Computed values

Cl-for-Mo substitution at the CSL interface of tetragonal MoSi2(110) and TiN(111) (Ti-terminated), solute coverage 1 atom per 0.71 nm², 4:9 coincidence cell, 0.1° rotation, TiN strained 0.9% and 0.6% / GGA-PBEsol (remark: not checked against measurements; an idealized interface, with no sites tried inside the TiN) / energy change on moving the solute from a substitutional site in bulk MoSi2 to the most stable segregation site -3.12 eV
Ti on the Mo site at the (112)[1-10] symmetric tilt grain boundary in C11b MoSi2, substituted for Mo where the boundary is most open, one solute atom per 0.82 nm² of grain boundary / r²SCAN (remark: not checked against measurements) / E_seg relative to a substitutional site in bulk MoSi2 (negative if bound) -0.97 eV